Simulation summary

perturbation theory (r²SCAN) run on Ge₂TeSe (space group No. 160), temperature: 600, bands: hse06, carriers: holes, doping: 19 finished: electronic permittivity, as AMSET was given it = 29.7
perturbation theory (r²SCAN) run on PdTaCu₃Te₄ (space group No. 215), temperature: 300, bands: hse06, carriers: holes, doping: 19 finished: electronic permittivity, as AMSET was given it = 12.3